First-principles data

Calculations on the NaZnSnPS(10-17) surface (space group R3m, #160) with r2SCAN+rVV10 yield a surface formation energy of 0.68 J m⁻².
With r2SCAN meta-GGA, we obtain for the (11-1) surface of Rb2SiBr4 (space group P21/m) a surface formation energy of 0.09 J m⁻².